DFT results

Calculations on the magnesium-gallium pair (Mg_In–Ga_In) in bixbyite In2O3 (charge 0, spin 1/2, on the In site with 6 O at a mean 2.18 Å and the In site with 6 O at a mean 2.19 Å, about C1 symmetry, nucleus: In with 6 O at 2.11 to 2.33 Å, 2.33 Å from the atom with the most spin) with r2SCAN on HSE06 geometries (remark: a lower, rearranged state exists; the isotropic part lacks core polarization) yield an isotropic part of the ¹¹⁵In hyperfine interaction of -52.8 MHz and a ¹¹⁵In anisotropic HF coupling A_aniso (A∥ = A_iso + 2A_aniso) of -2.46 MHz.
With r2SCAN on HSE06 geometries, we obtain for the hydrogen-boron pair (H_i–B_In) in ZB InP (charge 0, spin 1/2, about C3v symmetry, nucleus: In with 4 P at 2.55 to 2.58 Å, 6.67 Å from the atom with the most spin, mean of 3 alike) (remark: this charge is never the stable one; the isotropic part lacks core polarization; in a test radical the isotropic part was over 25% off the all-electron value) an isotropic part of the ¹¹⁵In hyperfine interaction of 73.9 MHz and a ¹¹⁵In anisotropic HF coupling A_aniso (A∥ = A_iso + 2A_aniso) of 4.28 MHz.
With DD-PBE0 on HSE06 geometries, we obtain for the vacancy-nitrogen pair (Vac_In–N_O) in ZnGaInO4 (space group P2/m) (Ga and Zn ordered in rows, charge -1, spin 1/2, on the In site with 6 O at a mean 2.19 Å and the O site with 1 Ga and 3 In at a mean 2.15 Å, about C1 symmetry, nucleus: In with 5 O at 2.03 to 2.18 Å, 3.34 Å from the atom with the most spin) (remark: this charge is never the stable one; the isotropic part lacks core polarization) an isotropic part of the ¹¹⁵In hyperfine interaction of -6.19 MHz and a ¹¹⁵In anisotropic HF coupling A_aniso (A∥ = A_iso + 2A_aniso) of 1.13 MHz.
With r2SCAN on HSE06 geometries, we obtain for In on Si's site next to interstitial Cr in diamond cubic Si (space group Fd-3m) (charge 0, spin 5/2, about C3v symmetry, nucleus: In with 4 Si at 2.45 to 2.60 Å and 1 Cr at 2.64 Å, part of the defect, 2.64 Å from the atom with the most spin) (remark: rough, as it's sensitive to the k-mesh; the isotropic part lacks core polarization; in a test radical the isotropic part was over 25% off the all-electron value) an isotropic part of the ¹¹⁵In hyperfine interaction of -16.1 MHz and a ¹¹⁵In anisotropic HF coupling A_aniso (A∥ = A_iso + 2A_aniso) of -3.45 MHz.